Computed values

Crystal	Case	Functional	Remark	Initial-state contribution to the In 1s binding energy shift from the average over In atoms in the defect-free film [eV]	Initial-state In 1s core-level binding energy shift relative to the same atom in the defect-free structure [eV]
amorphous InGaZnO4 of low density (5.24 g/cm³)	In atom (bonded to 6 O; 2.99 Å from the defect) at interstitial H (charge -1; as a hydroxyl; nearest metals Zn at 2.4 Å, In at 2.6 Å, In at 3.0 Å, Ga at 3.2 Å and Ga at 3.2 Å)	r²SCAN	not checked against measurements; a learned potential made the glass; metals trap two of the electrons, and in HSE06 such forms are almost never as stable as charge +1; includes a lasting rearrangement of the glass; without the cell's charged background, about 0.2 eV higher per unit of positive charge; with the core hole its sign may differ	0.23	0.27